First-principles data

Within DD-r2SCAN + one-dimensional multiphonon theory with HSE06 coupling, a substitutional Pb impurity at the Zr site (PbZr) in monoclinic ZrO2 [P21/c, monoclinic] (net magnetization 1 μB (q = -1), 0 μB (q = -2)) (remark: one charge is never the lowest (negative U); such values missed their lab check badly, and real capture can be far faster) is found to have a direct multiphonon electron capture cross-section at 300 K, charge state -1 of 2.6e-22 cm².
(Ga, F) co-substituted perovskite SrZrO3 (1 Ga on Zr sites and 1 F on O sites per 8 formula units) (most stable configuration found, fully relaxed, P1 symmetry, pseudocubic a ≤ b ≤ c) was studied in LDA (remark: not checked against measurements; includes local shifts around the defects), where its mean Zr polar displacement along the a axis equals 0.001 Å, its site-averaged Zr polar displacement δb equals 0.007 Å and its avg. Zr polar shift ∥ c equals 0.023 Å.
Within PBEsol ΔSCF on r2SCAN+rVV10 geometries, a C atom (bonded to 3 H and Si; one of 2 alike) of intact adsorbed SiMe2(NMe2)2 on fluorinated monoclinic HfO2(001) with 7.6 × 10¹⁴ bridging F atoms/cm² (areal coverage of 0.95 per square nanometer) (remark: its lab check passed, but had no case like this; one of several forms of this termination; the surface is metastable, as it has a lower form) is found to have a binding energy Eb of the carbon 1s level with respect to the vacuum level of the surface without adsorbates (calibrated to one measured line) of 289.96 eV.
Within LDA, a single layer of SnS-type SiSe (after relaxation of an initially polar structure) (remark: not checked against measurements; another form is lower than the polar one) is found to have an armchair-direction cell parameter of 3.963 Å, an a_zigzag of 3.794 Å, a thickness t between the top and bottom planes of atoms of 2.53 Å and an armchair-axis polar displacement δ of the metal atoms of 0.279 Å.
Within HSE06 on r2SCAN geometries, an O atom (bonded to 3 Ga; 3.70 Å from the defect) at an O vacancy with one H 2.4 Å away (charge -1; as H on metal; the missing O was bonded to 4 Ga; the metals nearest to the vacant site are Ga at 1.2 Å, Ga at 1.5 Å, Ga at 3.2 Å, Ga at 3.4 Å and Ga at 3.4 Å) in amorphous form of Ga2O3 (remark: such values missed their lab check; a learned potential made the glass; metals trap two of the electrons) is found to have a ¹⁷O C_Q of 5.82 MHz.
Within PBEsol, the band of the rock of CH3 bonded to N (the highest in wavenumber of 3 such; one mode per cell) at the reacting site before the step NMe2* + H* → HNMe2 (earlier: HNMe2 dissociates at a bond to H) on bare Rh(111) (1.0 nm² cell) (remark: not checked against measurements) is found to have an IR intensity per cell with the field normal to the surface of 0.7 km/mol.
an O-vacancy–2H complex near the interface of an Al2O3 overlayer on Ge(001) (0.4 Å deep in a-Al2O3 from interface 1 (top (001) surface of Ge)) was studied in TASK (remark: one site in one model; one charge is only metastable; the same calculation in HSE06 missed its lab check), where its Fermi energy relative to the Ge VBM at which charge states -1 and -2 are equally stable equals 0.93 eV.
Within ωB97M-V/SMD//B3LYP-D4, acidic In–P hydrolysis (cluster: In(OH)2(H2O)-PH2, model for: InP, etchant: aq. H3O⁺) (1 extra explicit H2O, etchant concentration 1 mol/L, hydrolytic mechanism) (remark: this method missed its lab check; the metal has fewer neighbors than in many solids, so may react far more easily than its film; the metal may hold too few waters; with so few waters the barrier may be far off; ωB97M-V's barriers on metals are below measured ones) is found to have a ΔE‡_elec(gas) contribution to ΔG‡ (25 °C) of 115.4 kJ mol⁻¹, a continuum solvation term of the activation Gibbs energy ΔG‡ at 25 °C of -7.0 kJ mol⁻¹, a ΔZPE term of the free-energy barrier ΔG‡ at 25 °C of -7.6 kJ mol⁻¹, a thermal enthalpy term ΔH‡_therm of the Gibbs energy of activation at 25 °C of -8.7 kJ mol⁻¹ and a -TΔS term in the Gibbs free energy barrier at 25 °C of 19.6 kJ mol⁻¹.
Within r2SCAN, a Si dangling bond (backed by three C) with B in place of the Si near the interface of SiO2 on the polar faces of 4H-SiC (model 3) (interface 1 (SiO2 on the silicon face, (0001), of 4H-SiC), 0.7 Å into the 4H-SiC) (remark: one site in one model; shallow levels aren't counted) is found to have a stable charge state across the 4H-SiC band gap of 0.00 e.
the oxidation of the Si–Si bond in the silicon cluster model SiH(SiH3)2-SiH3 by HO2⁻ in aqueous solution (no extra waters treated explicitly, 1 molar etchant, oxidation in multiple steps) was studied in ωB97M-V/SMD//B3LYP-D4 (remark: this method missed its lab check; the change with temperature is unreliable; with so few waters the barrier may be far off), where its Δ‡G at 80 °C (greatest increase from the reactants or any preceding local minimum) equals 28.3 kJ mol⁻¹ and its lg(k/s⁻¹) per bond from Eyring theory at 80 °C and c(etchant) = 1 mol/L equals 8.7.
the gas-phase ligand exchange Pt(acac)2 + SiH2I2 → Pt(acac)I + SiH2IOC(CH3)(CHC(CH3)(O)) (acac: acetylacetonate) was studied in transition-state theory with Eckart tunneling on ωB97M-V//ωB97X-D3(BJ) (remark: not checked against measurements; a lower saddle may exist; the pair may be trapped as a complex), where its log10 k at 100 °C (high-pressure limit, k in cm³ molecule⁻¹ s⁻¹) equals -30.1, its log10 k at 200 °C (high-pressure limit, k in cm³ molecule⁻¹ s⁻¹) equals -27.0, its log10 k at 300 °C (high-pressure limit, k in cm³ molecule⁻¹ s⁻¹) equals -24.9 and its log10 k at 400 °C (high-pressure limit, k in cm³ molecule⁻¹ s⁻¹) equals -23.4.
Within ωB97M-V/C-PCM//B3LYP-D4, the aqueous reaction HF + Si(OH)3(CF3) → CHF3 + SiF(OH)3 (undissociated molecules at 1 mol/L in pure water, no explicit solvent) (remark: checked against only a few measurements) is found to have a ΔG_rxn at 25 °C of -168.3 kJ mol⁻¹.
Within r2SCAN+rVV10, the reaction Ge-O + HBr → Ge-Br + H-O of one molecule with one Ge-O bond in amorphous GeO2 network (one site chosen for a low-lying TS, d(Ge–O) = 1.75 Å, ∠Ge–O–Ge = 127°, 4 O on the attacked Ge, 2 Ge on the leaving O) (remark: a learned potential made the glass) is found to have a zero-point energy correction to the pre-reaction complex energy (relative to the free gas and the empty glass) of 0.04 eV and a zero-point energy correction to the reaction energy (relative to the free gas and the empty glass) of 0.15 eV.
Within r2SCAN+rVV10, EtOH adsorbed on β-Si3N4(10-10) with 4.5 NH2 and 4.5 NH per nm² (undissociated, 0.76 molecules/nm²) is found to have a surface preparation energy (distortion to the adsorption geometry) of 0.12 eV, an E_def(adsorbate) of 0.03 eV, an interaction energy of the deformed adsorbate and surface of -0.91 eV and a nonlocal vdW term of the adsorption energy of -0.26 eV.
An In atom (bonded to 6 O; 2.77 Å from the defect) at interstitial H (charge -1; as H on metal; nearest metals In at 1.8 Å, In at 2.1 Å, In at 2.8 Å, Ga at 3.1 Å and In at 3.2 Å) in a-InGaZnO (In:Ga:Zn = 2:1:1) was studied in LAK on r2SCAN geometries (remark: such values missed their lab check, which had only other elements; a learned potential made the glass; usually not the lowest form at this charge), where its ¹¹⁵In nuclear quadrupole coupling constant (C_Q) equals 272 MHz.
The band of the torsion of CH3 bonded to Al (one mode per cell) at the reacting site after the step O-SiMe3* + Al2Me6 → O-Al2Me5* + SiMe4 (earlier: SiMe3(NMe2) binds at O-H and loses NMe2 as HNMe2) on (0001)-oriented α-Al2O3 with a hydroxylated surface (15.3 bridging OH sites/nm²) (A_cell = 1.4 nm²) was studied in PBEsol (remark: not checked against measurements; the product may have lower forms; less sure, as it couples to atoms that were held; rough, from few k-points), where its infrared band strength per cell, summed over the two in-plane axes equals 3.7 km/mol.
N on O's site in amorphous Ga-Zn oxide (Ga:Zn = 5:1) was studied in HISS (remark: a learned potential made the glass; not checked against measurements, and a related check on crystals missed), where its std. dev. of ΔEr among sites (O vacancy filling, reactant ½N2, charge state 0 to -1, Fermi level at the CB minimum) equals 0.45 eV.
Within LAK with a full core hole on r2SCAN geometries, an O atom (neighbours Ga at 1.87 Å (which has 4 O), In at 2.15 Å (5 O), In at 2.18 Å (6 O); 2.6 Å from the defect) at an O vacancy (charge +2; the missing O was bonded to 1 In and 2 Ga; nearest metals Ga at 2.2 Å, In at 2.3 Å, Ga at 2.4 Å, Ga at 3.4 Å and Zn at 3.5 Å) in a-InGaZnO (In:Ga:Zn = 2:3:1) (remark: such values missed their lab check; a learned potential made the glass) is found to have an O K-edge absorption onset shift relative to the same atom without the defect of 0.03 eV and a change in oxygen K-edge X-ray absorption centroid energy from that of the same atom without the defect of -0.31 eV.
Within dielectric-dependent r2SCAN hybrid on r2SCAN geometries, Cu on Ga's site at the Sb core of the 90° Shockley partial in GaSb [F-43m] (Burgers vector 1/6⟨112⟩, line along ⟨110⟩, glide plane (111), core structure: glide set, with the double-period reconstruction, one defect per 17.3 Å of line) (remark: the same calculation in r2SCAN missed its lab check in Si; includes the potential of a charged line, which depends on the cell; an electronic state is unsure) is found to have a defect–dislocation interaction energy at defect charge q = -2, with attraction counted as positive of 0.87 eV.
the Σ5 (210)[001] symmetric tilt grain boundary in fcc Ir (pulled along its normal at 0 K with the lateral lattice held, 30-site bicrystal 3.9 Å across at its narrowest with boundaries 13 Å apart) was studied in PBEsol (remark: not checked against measurements; the boundary gave way in part first, so it may depend much on the loading steps), where its change of theoretical tensile strength versus perfect crystal, same pulling direction, smallest cell equals -29.2 %.
Within r2SCAN+rVV10, Ca,Ta-codoped polar orthorhombic HfO2 (Pca2₁) with 6.25% Ca and 12.5% Ta on the cation sites (fully relaxed, one Hf26Ta4Ca2O64 special quasirandom structure (SQS), single-domain, x_1 along the long axis and x_3 along P, with P referenced to fluorite) (remark: not checked against measurements; the atoms moved further after the cell was relaxed, which leaves some stress) is found to have an elastic stiffness coefficient c44 (Voigt notation) of 92 GPa, an elastic stiffness coefficient c55 (Voigt notation) of 91 GPa and an elastic stiffness coefficient c66 (Voigt notation) of 133 GPa.
Within r2SCAN molecular dynamics, the recoil ejection of Si from the surface of α-cristobalite SiO2(101) with 4.9 single silanols per nm², then modified (OH replaced by Cl: 1.2 per nm²) (kick along the outward normal to the Si atom, which has 4 Si-O bonds to the surface and lies 2.77 Å below the highest atom, 1.63 nm² cell at 0 K, one trajectory after a recoil of 30.48 eV) is found to have a potential energy change ΔV at 35.39 fs along the trajectory of 20.47 eV, a potential energy change ΔV at 42.57 fs along the trajectory of 21.80 eV, a potential energy change ΔV at 53.07 fs along the trajectory of 22.29 eV, a potential energy change ΔV at 63.57 fs along the trajectory of 23.01 eV and a potential energy change ΔV at 75.57 fs along the trajectory of 23.08 eV.
interstitial H near SiO2 on Si-strained Si0.75Ge0.25(110) (1.3 Å into the amorphous SiO2 from interface 1, bonded to 1 O at charge +1, bonded to 1 Si at charge -1, Fermi level at the VBM of Si0.75Ge0.25, against H2 molecules) was studied in r2SCAN (remark: one site in one model; its rebonding leaves an atom further out short of a bond; not checked against measurements), where its ΔEf, charge state 0 equals 1.19 eV and its ΔEf, charge state -1 equals 1.23 eV.
substitutional Pd on the Ru site in amorphous Ru70Ta30 (site-averaged) was studied in RPBE on r2SCAN geometries (remark: not checked against measurements; a learned potential made the glass; sites were chosen for an easy hop of the host's atom), where its Eb(solute–V_Ru), neighbouring pair, positive for attraction equals 0.19 eV and its migration barrier into a neighboring Ru vacancy equals 0.23 eV.
A C atom (in C2H5N; bonded to 2 H and N) of the adsorbed product of the step NMe2* → MeN=CH2* + H* (earlier: NMe2 is adsorbed alone) on Cu(111) (clean surface) (areal coverage of 1.14 per square nanometer) was studied in r2SCAN on r2SCAN+rVV10 geometries (remark: the product may have lower forms), where its Q_Bader of C (ground state) equals 0.67 e, its C Bader charge (core-hole state, incl. hole charge) equals -0.65 e and its extra electrons in the adsorbate's Bader volumes with the core hole relative to the ground state (overestimate of charge transfer) equals 0.93.
Within LC-ωPBE-D3(BJ)/SMD//B3LYP-D4, the aqueous cleavage of the Si-Br bond of Si(SiH3)3-Br (a cluster model of silicon after a halogen's etch) by HF (3 further explicit waters, etchant at 1 mol/L, associative path) (remark: this method missed its lab check; the change with temperature is unreliable) is found to have a lg(k/s⁻¹) per bond from Eyring theory at 80 °C and c(etchant) = 1 mol/L of 6.8.
The band of the antisymmetric Si-C stretch of C bonded to four Si (mixed with the rock of SiH3 bonded to C; one mode per cell) at the reacting site after the step SiH4(g) → SiH3* + H* (at the two atoms of one dimer (bare Si and bare C)) on clean Si(001)-2×1 (2.4 nm² cell) was studied in PBEsol (remark: another conformer than in r2SCAN+rVV10; the product may have lower forms), where its mean bond length ⟨r⟩ of the stretching bonds equals 1.939 Å.
(0001)-oriented wurtzite Al0.67Sc0.33N between short-circuited titanium-terminated TiN(111) electrodes (8 cation planes thick, ordered alloy with zigzag chains of the rarer cation, rock-salt TiN strained to fit the film, abrupt single-domain model, with Sc in place of all the outermost cations at its top interface, polarized away from the top interface, planes counted from the interface that the polarization points away from) was studied in r2SCAN+rVV10 (remark: not checked against measurements; the electrode is strained by up to 5.6%), where its DOS(EF) of cation plane 7 equals 0.0057 per eV per cation and its DOS(EF) of cation plane 8 equals 0.019 per eV per cation.
A Na interstitial (Na_{i}) in distorted-rutile NbO2 [I41/a, tetragonal] (under the most favourable growth conditions for the dopant, Δμ_Na = -1.94 eV relative to the elemental phase) was studied in r2SCAN with HSE06 band edges (remark: a lower state may be missing; not checked against measurements), where its formation energy in the +1 charge state with the Fermi level at the valence band maximum equals 2.25 eV and its defect formation energy with EF halfway between the VBM and CBM equals 3.00 eV.
the aqueous cleavage of the Ge-Si bond of Ge(SiH3)2(OH)-SiH3 (a cluster model of SiGe) by HF2⁻ with NH4⁺ (3 further explicit waters, etchant at 1 mol/L, its parts already together, an alternative to the lowest path found, direct path with no adduct) was studied in ωB97M-V/C-PCM//B3LYP-D4 (remark: this method missed its lab check; ωB97M-V's barriers for Ge and SiGe are far above those from measured etch rates), where its Δ‡G at 25 °C (greatest increase from the reactants or any preceding local minimum) equals 161.9 kJ mol⁻¹.
Within r2SCAN, an O atom (bonded to 3 In and 1 Zn; 3.12 Å from the defect) at an O vacancy (charge +2; the missing O was bonded to 3 In and 2 Zn; nearest metals In at 2.3 Å, Zn at 2.5 Å, In at 2.5 Å, Zn at 2.5 Å and In at 2.6 Å) in amorphous In-Ga-Zn oxide (In:Ga:Zn = 4:1:1) (remark: not checked against measurements; a learned potential made the glass; includes a lasting rearrangement of the glass; without the cell's charged background, about 0.2 eV higher per unit of positive charge; with the core hole its sign may differ) is found to have an initial-state contribution to the O 1s binding energy shift from the average over O atoms in the defect-free film of 0.37 eV and a change in the atom's initial-state O 1s binding energy on introducing the defect of 0.30 eV.
Within PBE0-D3(BJ)//ωB97X-D3(BJ), the gas-phase dissociative electron attachment e⁻ + LaEt2(OH) → LaEt2 + OH⁻ (remark: not checked against measurements) is found to have a reaction threshold energy from thermochemistry at 0 K of 3.60 eV.